{"compound": "α-cristobalite SiO₂(101) surface with 4.9 single silanol groups per nm²", "system": "band of the antisymmetric Mo-Cl stretch of Cl bonded to Mo (the lower in wavenumber of 2 such; one mode per cell) at the reacting site before the step O-MoCl4* + AlEt3 → O-MoEtCl3* + AlEt2Cl (earlier: MoCl5 binds at O-H and loses Cl as HCl), 1.6 nm² cell", "method": "rev-vdW-DF2", "remark": "not checked against measurements; less sure, as it couples to atoms that were held", "infrared band strength per cell for out-of-plane polarisation [km/mol]": 5.8}
{"compound": "clean Ru(0001) surface", "system": "band of the C-C stretch of CH3 bonded to C (mixed with the rock of CH3 bonded to C; skeletal bend at S bonded to C and three Ru; one mode per cell) at the reacting site after the step EtSH → SEt* + H* (EtSH dissociates at a bond to H), 1.0 nm² cell", "method": "GGA-PBEsol", "remark": "not checked against measurements; the product may have lower forms", "infrared band strength per cell for out-of-plane polarisation [km/mol]": 0.7}
{"compound": "hydroxylated h-La₂O₃(0001) (10.0 OH nm⁻²)", "system": "band of the La-O stretch of O bonded to Hf and three La (mixed with the La-O stretch of OH bonded to three La; the lower in wavenumber of 2 such; one mode per cell) at the reacting site after the step O-H* + O-HfCl3* → (O)2HfCl2* + HCl (earlier: HfCl4 binds at O-H and loses Cl as HCl), 1.2 nm² cell", "method": "r2SCAN+rVV10", "remark": "not checked against measurements; one of several forms of this termination; the product may have lower forms; less sure, as it couples to atoms that were held", "infrared band strength per cell for out-of-plane polarisation [km/mol]": 0.8}
{"compound": "hydroxylated α-Al₂O₃(0001) with a bridging OH density of 15.3 nm⁻²", "system": "band of the O-H stretch of hydrogen-bonded OH bonded to two Al and Zn (the higher in wavenumber of 2 such; one mode per cell) at the reacting site after the step O-SiMe3* + ZnEt2 → O-ZnEt* + SiMe3Et (earlier: SiMe3(NMe2) binds at O-H and loses NMe2 as HNMe2), 1.4 nm² cell", "method": "GGA-PBEsol", "remark": "not checked against measurements; another conformer than in r2SCAN+rVV10; the product may have lower forms", "infrared band strength per cell for out-of-plane polarisation [km/mol]": 1.3}
{"compound": "Si(001)-2×1 with adsorbed H on all spectator sites", "system": "band of the antisymmetric deformation of CH3 bonded to Ge (2 modes per cell) at the reacting site after the step SiH3CH3(g) → SiH3* + CH3* (at the two atoms of one dimer (bare Ge and bare Ge)), 2.4 nm² cell", "method": "GGA-PBEsol", "remark": "not checked against measurements; the product may have lower forms", "infrared band strength per cell for out-of-plane polarisation [km/mol]": 0.9}
{"compound": "amorphous InGaZnO₄ slab bearing 6.9 OH per square nanometer of surface", "system": "band of the bend of OH bonded to Al and In (the higher in wavenumber of 2 such; one mode per cell) at the reacting site before the step O-H* + O-AlCl2* → (O)2AlCl* + HCl (earlier: AlCl3 monomer binds at O-H and loses Cl as HCl), 1.2 nm² cell", "method": "r2SCAN+rVV10", "remark": "not checked against measurements; one small patch, and a learned potential made the glass; other bonds also changed, which the equation doesn't show", "infrared band strength per cell for out-of-plane polarisation [km/mol]": 6.7}
{"compound": "(0001) surface of β-Si₃N₄ bearing 6.0 NH₂ and 6.0 NH per square nanometer", "system": "band of the antisymmetric N-H stretch of weakly hydrogen-bonded NH2 bonded to Hf and Si (the lower in wavenumber of 2 such; one mode per cell) at the reacting site after the step N-H* + N-HfCl3* → (N)2HfCl2* + HCl (earlier: HfCl4 binds at N-H and loses Cl as HCl), 1.5 nm² cell", "method": "rev-vdW-DF2", "remark": "not checked against measurements; the product may have lower forms", "infrared band strength per cell for out-of-plane polarisation [km/mol]": 6.3}
{"compound": "clean Ge(001)-2×1", "system": "band of the twist of SiH2 bonded to C and Ge (mixed with the rock of CH3 bonded to Si; one mode per cell) at the reacting site after the step SiH3CH3(g) → SiH2CH3* + H* (at the two atoms of one dimer (bare Ge and bare Ge)), 2.6 nm² cell", "method": "rev-vdW-DF2", "remark": "not checked against measurements; the product may have lower forms", "infrared band strength per cell for out-of-plane polarisation [km/mol]": 0.0}